## C4Cr5Nb3 (P4mm), AFM stacking of FM (110) layers
optPBE-vdW results
near-Fermi-level density of states (DOS, window half-width ≈ 0.4 eV): 0.590 states/eV per atom
highest spin magnetic moment among all atomic sites: 1.597 Bohr magnetons

## Au2SbSn (P4/mmm)
DFT (r2SCAN) results
remark: doubtful: the k-mesh, or the interpolation on it, may be too coarse
near-Fermi-level density of states (DOS, window half-width ≈ 0.4 eV): 0.424 states/eV per atom
total energy with respect to the R-3m-ordered phase: 3.564 meV/atom

## Sr3MnN3 (P63/m), no spin
DFT (PBEsol) results
near-Fermi-level density of states (DOS, window half-width ≈ 0.4 eV): 0.701 states/eV per atom
energy relative to the FM-initialized state: 115.9 meV per Mn atom

## Fe2Mn (C2/m), under uniaxial strain of +3% in the [010] direction, other dimensions fixed
HSE03 results
near-Fermi-level density of states (DOS, window half-width ≈ 0.4 eV): 0.470 states/eV per atom
highest spin magnetic moment among all atomic sites: 3.482 Bohr magnetons

## MoO8RuW (Cm), +1.5% (100) biaxial strain
mTASK results
near-Fermi-level density of states (DOS, window half-width ≈ 0.4 eV): 0.187 states/eV per atom

## S7SeSn2Ta2 (P3m1)
r2SCAN+rVV10 results
near-Fermi-level density of states (DOS, window half-width ≈ 0.4 eV): 0.303 states/eV per atom

## TaSn2PtTe8 (P3m1)
r2SCAN+rVV10 results
near-Fermi-level density of states (DOS, window half-width ≈ 0.4 eV): 0.435 states/eV per atom

## BiSb3S3 (R-3m), +2% biaxial strain in the (0001) plane, other dimensions held
rVV10 results
near-Fermi-level density of states (DOS, window half-width ≈ 0.4 eV): 0.125 states/eV per atom
E(ε) − E(0): 8.009 meV/atom
avg. in-plane stress (+ = tension): 2.192 GPa

## Ba2Ir2Al7In (P2/m)
mBEEF results
remark: doubtful
near-Fermi-level density of states (DOS, window half-width ≈ 0.4 eV): 0.302 states/eV per atom

## NpNi2Si2 (I4/mmm)
AM05 results
near-Fermi-level density of states (DOS, window half-width ≈ 0.4 eV): 2.146 states/eV per atom
spin polarization ratio near the Fermi energy: 24.81 %
highest spin magnetic moment among all atomic sites: 3.270 Bohr magnetons

## MoSeTe3Ti (P-6m2)
rev-vdW-DF2 results
near-Fermi-level density of states (DOS, window half-width ≈ 0.4 eV): 0.505 states/eV per atom

## Nb2Pt2Se5Te3 (P3m1)
r2SCAN+rVV10 results
near-Fermi-level density of states (DOS, window half-width ≈ 0.4 eV): 0.415 states/eV per atom
shear modulus (VRH average): 23.98 GPa
Young's modulus E in the Hill approximation: 59.61 GPa
c11: 129.1 GPa
c12: 35.79 GPa
c13: 20.24 GPa

## Ag9NiTa2 (P4/mmm)
DFT (r2SCAN) results
remark: doubtful
near-Fermi-level density of states (DOS, window half-width ≈ 0.4 eV): 0.774 states/eV per atom

## Al4Co8Nb3W (Pm-3m)
SCAN+rVV10 results
near-Fermi-level density of states (DOS, window half-width ≈ 0.4 eV): 0.185 states/eV per atom
spin polarization ratio near the Fermi energy: 89.45 %
highest spin magnetic moment among all atomic sites: 1.244 Bohr magnetons

## FeIr3 (Pm-3m), +0.75% (111) biaxial strain
BEEF-vdW results
near-Fermi-level density of states (DOS, window half-width ≈ 0.4 eV): 1.088 states/eV per atom
highest spin magnetic moment among all atomic sites: 2.537 Bohr magnetons

## AlC4F2O2 (P-1)
DFT (r2SCAN) results
near-Fermi-level density of states (DOS, window half-width ≈ 0.4 eV): 0.143 states/eV per atom

## bilayer strontium ruthenate (Sr3Ru2O7) (I4/mmm), -2.4% (001) biaxial strain
AM05 results
near-Fermi-level density of states (DOS, window half-width ≈ 0.4 eV): 0.620 states/eV per atom
highest spin magnetic moment among all atomic sites: 0.001 Bohr magnetons

## tetragonal rutile vanadium dioxide
r2SCAN+D3(BJ) results
near-Fermi-level density of states (DOS, window half-width ≈ 0.4 eV): 0.459 states/eV per atom
spin polarization ratio near the Fermi energy: 99.53 %
highest spin magnetic moment among all atomic sites: 0.955 Bohr magnetons

## C5W3Zr3 (Cm), +1% (001) biaxial strain
rev-vdW-DF2 results
near-Fermi-level density of states (DOS, window half-width ≈ 0.4 eV): 0.379 states/eV per atom
E(ε) − E(0): 3.300 meV/atom
avg. in-plane stress (+ = tension): 4.287 GPa

## HfNbS4 (P-3m1), uniaxial [1-100] strain of +0.8%
hybrid DFT (HSE06) results
near-Fermi-level density of states (DOS, window half-width ≈ 0.4 eV): 0.288 states/eV per atom

## Al2Au3GaTa3Zn3 (P-1)
DFT (PBEsol) results
near-Fermi-level density of states (DOS, window half-width ≈ 0.4 eV): 0.402 states/eV per atom

## platinum tribromide (PtBr3) (P321)
WC results
near-Fermi-level density of states (DOS, window half-width ≈ 0.4 eV): 0.564 states/eV per atom

## AlAu2CuTe4 (P1)
DFT (r2SCAN) results
near-Fermi-level density of states (DOS, window half-width ≈ 0.4 eV): 0.513 states/eV per atom
total energy with respect to the I-42m-ordered phase: 4.406 meV/atom

## GeInSb (Cm)
DFT-LDA results
near-Fermi-level density of states (DOS, window half-width ≈ 0.4 eV): 0.423 states/eV per atom